First-principles data

Compound  Symmetry  Case  Method  Remark  Result
ZrSi2  Fddd  (110) surface, 11.0 Å film  PBEsol  -  density of states within about 0.2 eV of the Fermi level 0.430 states/eV per atom
AlGaB10N10As2  P1  -  LDA  doubtful: it includes the strain energy of another functional's geometry  energy of mixing from AlB5N5As and GaB5N5As in the Cm structure -4.468 meV/atom
ordered Sn0.25Si0.75  Pmn21, no. 31  neutral Sn vacancy, 32-atom cell  PBEsol0  -  calculated gap between filled and empty levels 0.000 eV
TaZrS4  P2/m, no. 10  -  PBEsol  -  density of states within about 0.2 eV of the Fermi level 0.338 states/eV per atom
LiMg2Pt  Fm-3m, no. 225  neutral Li vacancy, 32-atom cell, from the pure elements  PBEsol  -  defect formation energy 0.51 eV
Zn4SO3  P-43m, no. 215  -  PBE  -  volume 14.1 Å³/atom
(11-20) SnSi2CGe2 surface  P3m1, no. 156  5.6 Å film  r2SCAN  doubtful: it includes the strain energy of another functional's geometry  surface energy 1.21 J/m2
CoNiSi2  Pmc21, no. 26  -  r2SCAN+rVV10  -  density of states within about 0.4 eV of the Fermi level 0.301 states/eV per atom
(11-20) ordered In0.75Al0.25N surface  P3m1, no. 156  5.1 Å film  HSE06@PBE  -  calculated smallest direct gap 1.411 eV
ordered Sn0.25Si0.25Ge0.5  Cm, no. 8  -  r2SCAN  -  shear modulus (Hill average) 47.92 GPa; Young's modulus (Hill average) 116.2 GPa; Poisson's ratio (Hill average) 0.213; Vickers hardness (empirical estimate) 7.236 GPa; longitudinal speed of sound in a polycrystal 5.174 km/s; transverse speed of sound in a polycrystal 3.126 km/s
GaP (gallium(III) phosphide)  R-3m, no. 166  neutral P vacancy, under +0.75% of biaxial strain in the (0001) plane, 28-atom cell, Ga-rich  PET-OMAD-S (machine-learned potential)  -  defect formation energy 1.90 eV
GaSbP6  R3m, no. 160  -  PBEsol  -  elastic constant C33 49.34 GPa; elastic constant C44 29.90 GPa; Poisson's ratio (Hill average) 0.259; longitudinal speed of sound in a polycrystal 4.758 km/s; transverse speed of sound in a polycrystal 2.712 km/s; elastic Debye temperature 338.1 K
(010) Ge2N2O surface  Cmc21, no. 36  11.7 Å film  HSE06@PBE  -  electron affinity 4.51 eV
(100) ordered Ge0.25Si0.75 surface  C2, no. 5  13.5 Å film, hydrogen-capped  PBE  doubtful  density of states within about 0.2 eV of the Fermi level 0.032 states/eV per atom
2H-lanthanum(II) bromide  -  Sr-for-La substitution, 1 in 8  PBE+D3(BJ)  doubtful  density of states within about 0.4 eV of the Fermi level 0.830 states/eV per atom
wurtzite aluminium nitride  P63mc, no. 186  O-for-N substitution, under +0.75% of biaxial strain in the (0001) plane, 1 in 18  PBEsol  -  lattice constant a 3.138 Å; lattice constant c 4.993 Å; mean distance from the doped site to its 4 nearest neighbours 1.954 Å; change in volume per atom 0.677 %
(100) AuTlSe2 surface  I-4m2, no. 119  9.1 Å film  PBEsol  doubtful: the cells may differ in a second way, such as a distortion that only some of them made, so their differences needn't come from the stated change  density of states within about 0.2 eV of the Fermi level 0.347 states/eV per atom
Al2NP  R3m  -  r2SCAN  -  lattice constant a 3.458 Å; lattice constant c 17.35 Å
GeSb2Se2Te2  -  Bi-for-Te substitution (3-fold site) in a sheet, 1 in 8  HSE06  doubtful  electron affinity 4.78 eV
NbMoS3Se  P3m1, no. 156  As-for-Se substitution, 1 in 4  PBE+D3(BJ)  -  density of states within about 0.4 eV of the Fermi level 0.403 states/eV per atom
(11-20) Si2CGe surface  P3m1, no. 156  5.2 Å film  PBE  -  mean distance to the nearest neighbour 2.005 Å; distance between the film's outermost nuclei 4.655 Å; shortest distance between two atoms 1.801 Å
PdNiGeSi  P21/m, no. 11  -  PBE  -  density of states within about 0.2 eV of the Fermi level 0.299 states/eV per atom
Si2GeN4  Fd-3m, no. 227  -  r2SCAN  -  energy of mixing from Si3N4 and Ge3N4 in the Fd-3m structure -39.96 meV/atom
(11-20) AlCu surface  P-6m2, no. 187  5.5 Å film  PBEsol  -  mean distance to the nearest neighbour 2.457 Å; distance between the film's outermost nuclei 4.134 Å; shortest distance between two atoms 2.442 Å